DFT results

HISS predicts that vacant N site near the boundary between Al2O3 and GaN(0001) (6.2 Å into the GaN from interface 2, the N face, (000-1), of GaN against Al2O3, at a site bonded to 4 Ga) (remark: one site in one model; shallow levels aren't counted) has an equilibrium charge state with EF = E_VBM of GaN of 3 e and a stable charge q at the GaN conduction-band edge Fermi level position of -1 e.